DFT results

Ti<sub>6</sub>C<sub>5</sub>(110) slab (C2/m, no. 12), 8.7 Å thick layer
functional: r2SCAN meta-GGA
WF: 2.64 eV

WRh<sub>2</sub>Co, (100)-cut slab, thickness ≈ 8 Å, indexed as {0001} in the underlying hexagonal cell
functional: HSE06 hybrid DFT
remark: doubtful
WF: 5.13 eV

RhPd, (0001)-cut slab, thickness ≈ 9 Å, indexed as {0001} in the underlying hexagonal cell, Au substituted for the outermost Pd
functional: GGA-PBEsol
WF: 5.25 eV

Hf2TiSe4Te2, sheet
functional: DFT-LDA
remark: doubtful
WF: 5.33 eV

Nb4Ru5Zn (P4/mmm), (110) surface, 8.9 Å film
functional: HSE06 hybrid DFT
WF: 4.58 eV

fluorite-type PtSn<sub>2</sub>(311) slab, 5.8 Å thick layer
functional: r2SCAN meta-GGA
remark: doubtful
WF: 4.53 eV

Ru<sub>4</sub>FeGa<sub>5</sub>(101) slab (P4/mmm, no. 123), 11.7 Å thick layer
functional: HSE03
remark: doubtful
WF: 3.91 eV

IrCo2Ni (P-6m2), (11-20) surface, 7.8 Å film
functional: GGA-PBEsol
WF: 4.73 eV

BaPdGe3 (I4mm), (100) surface, 9.1 Å film
functional: GGA-PBEsol
WF: 3.77 eV

Ta2BP (P63/mmc), (11-20) surface, 6.6 Å film
functional: r2SCAN meta-GGA
WF: 4.41 eV

La<sub>3</sub>RhPt<sub>2</sub>In<sub>3</sub>(10-10) slab (P-62m, no. 189), 19.9 Å thick layer
functional: r2SCAN meta-GGA
WF: 3.00 eV

CaNi<sub>4</sub>Si<sub>6</sub>(001) slab (I-42m, no. 121), 12.6 Å thick layer
functional: DFT-LDA
WF: 4.39 eV

RuNi5 (Pmmn), (010) surface, 3.7 Å film
functional: r2SCAN meta-GGA
WF: 4.27 eV

Sc<sub>3</sub>S<sub>2</sub>(11-20) slab (R-3m, no. 166), 3.6 Å thick layer
functional: HISS
WF: 3.05 eV

Nb<sub>3</sub>Se<sub>2</sub> (I4/mmm, no. 139), 2D sheet, 2L
functional: optB88-vdW
WF: 4.28 eV

Sr<sub>2</sub>BiF<sub>2</sub>(101) slab (I4/mmm, no. 139), 11.6 Å thick layer
functional: r2SCAN meta-GGA
WF: 1.83 eV

AgCu<sub>4</sub>Al<sub>2</sub>(100) slab (I4/mmm, no. 139), 7.5 Å thick layer
functional: HISS
WF: 3.99 eV

Mg<sub>4</sub>Pt<sub>2</sub>InAl(11-20) slab (P-6m2, no. 187), 11.2 Å thick layer
functional: r2SCAN meta-GGA
WF: 4.29 eV

Sc<sub>2</sub>ZrCoCu<sub>2</sub>Al<sub>3</sub>(010) slab (Amm2, no. 38), 11.3 Å thick layer
functional: HISS
WF: 3.31 eV

Sr2CaAg3 (P-3m1), (10-10) surface, 13.9 Å film
functional: DFT-LDA
WF: 2.09 eV

TiPtGe<sub>2</sub>(010) slab (Pmc2<sub>1</sub>, no. 26), 12.9 Å thick layer
functional: DFT-LDA
WF: 5.10 eV

Ir3Zn (I4/mmm), (100) surface, 5.7 Å film
functional: vdW-DF
WF: 5.07 eV

Mg<sub>6</sub>InGa<sub>5</sub>(010) slab (C2/m, no. 12), 6.4 Å thick layer
functional: DFT-LDA
WF: 3.69 eV

TaNbW2 (P4/mmm), (110) surface, 6.8 Å film
functional: vdW-DF3-opt1
WF: 4.91 eV